PBEsol predicts that Ti2CN (R-3m) (cell parameters taken from Zr2CN) has a DOS near EF (about ±0.2 eV) of 0.450 states/eV per atom and a mean carrier speed at the Fermi energy of 4.673 10⁵ m/s. PBE predicts that cubic Laves phase ZrW2 (-3.6% (001) biaxial strain, out-of-plane dimension fixed) has a DOS near EF (about ±0.2 eV) of 0.451 states/eV per atom, a strain-induced change in total energy of 78.02 meV per atom and a direction-averaged in-plane stress σip (positive for tension) of -20.11 GPa.